Calculated properties

| Crystal | Space group | System | Theory | Remark | Lattice thermal conductivity at 300 K for a defect concentration of 1 × 10²¹ cm⁻³ [W m⁻¹ K⁻¹] |
|---|---|---|---|---|---|
| 3C-SiC | F-43m | Zn on Si's site, neutral, 2 unpaired electrons | HSE06 (partly with r2SCAN force constants) + T-matrix and Boltzmann transport | the same calculation in r2SCAN missed its lab check; leaves out scattering by the defect's spin or reorientation; may not be converged in the phonon mesh; rough, as it's largely extrapolated to long waves; rough, as its spin state depends on the k-points | 72.7 |